Nb2TiVS2O6 (Amm2)
functional: AM05
remark: doubtful: it includes the strain energy of another functional's geometry
mixing enthalpy with respect to Cmmm Nb2TiVO8 and Cmmm Nb2TiVS8: 128.2 meV per atom